Simulation summary

According to rVV10, PbZnSe2 (P3m1) (remark: without LO-TO splitting) has a highest phonon wavenumber at q = 0 (without LO–TO splitting) of 189 1/cm.

According to PET-MAD-S 1.6 (machine-learned potential), B2 WMo (+1.5% biaxial strain in the (001) plane) (remark: without LO-TO splitting) has a highest phonon wavenumber at q = 0 (without LO–TO splitting) of 176 1/cm.

At the HSE06@PBE level, AlB7N8 (P-6m2, #187) shows a calculated band gap of 4.17 eV.

According to PET-OMAD-S (machine-learned potential), Zr2Ti3N5 (zirconium titanium nitride) (C2/m, #12) (+3% uniaxial strain along [001], other dimensions held) has an energy difference ΔE with respect to the unstrained lattice of 10.86 meV per atom and a uniaxial stress σ (positive in tension) of 10.97 GPa.

According to PBEsol, RbBe2BO3F2 (R32, #155) (on the lattice of CsBe2BO3F2) has a lowest zone-centre optic mode frequency (negative when imaginary) of 59.97 1/cm, a mean electronic dielectric constant ε∞ of 2.169, an orientationally averaged refractive index in the long-wavelength limit of 1.473 and a Δn (ne − no) of -0.079. Measurements on unstrained RbBe2BO3F2 (R32) find a size of the birefringence of 0.073 (at 694.3 nm).

At the LDA level, B3P2As (I-4m2, #119) shows a calculated direct band gap of 0.997 eV.

According to LDA, NbCrAlC (niobium chromium aluminum carbide) (P63mc, #186) (remark: doubtful: it includes the strain energy of another functional's geometry) has a ΔHf of -0.34 eV atom⁻¹.

At the r²SCAN level, B19 WIr (Pmma) (+3.38% shear strain between [001] and [010]) shows a ⟨dNN⟩ of 2.721 Å, a minimum distance from W to its nearest neighbors of 2.721 Å and a longest W bond length in the first coordination shell of 2.848 Å.